First-principles data

formula  case  functional  remark  electron affinity χ [eV]
InGaSe2  sheet, under an in-plane biaxial strain of +2.25%  LDA  doubtful  4.87
GeSb2S2Te2  sheet, under an in-plane biaxial strain of -0.8%  r2SCAN  doubtful  5.38
SnPtSe4  sheet, under an in-plane biaxial strain of -1.5%  r2SCAN  -  4.73
Al2SeS  sheet, under an in-plane biaxial strain of +3%  LDA  -  4.13